Q: What does r2SCANh give for Be2CuLi3Se4 [No. 121]?
A: The computed band gap is 2.79 eV.

Task: estimate the HSE result for O13Rb2Ti6 [No. 12].
Answer: computed band gap 4.41 eV

Task: estimate the r²SCAN result for Ga3Gd5 [No. 140].
Answer: computed band gap 0.00 eV

Q: What does HSE give for HP-Bi2O3?
A: The computed band gap is 2.58 eV.
Experiment gives Bi2O3 (δ) a band gap of 2.75 eV (indirect).

Q: What does r²SCAN give for CaFe2Se4 [No. 66]?
A: The computed band gap is 0.95 eV.

Task: estimate the HSE result for orthorhombic LaO3Y.
Answer: computed band gap 6.34 eV

Q: What does HSE give for BKO8S2 [No. 81]?
A: The computed band gap is 7.64 eV.

Task: estimate the GW (G0W0@r2SCAN) result for Ag2PS3 [No. 2] (start: r²SCAN).
Answer: computed band gap 2.98 eV

Task: estimate the r2SCAN+rVV10 result for K3O10Sc3Zr2 [No. 63].
Answer: computed band gap 4.72 eV

Q: What does r2SCANh give for K4Lu9Na3O18Tl2 [No. 12]?
A: The computed band gap is 4.10 eV.

Q: What does r2SCAN+U+rVV10 give for CoCrI4 [No. 18]?
A: The computed band gap is 1.28 eV.

Q: What does HSE give for AuLuO2 [No. 166]?
A: The computed band gap is 3.57 eV.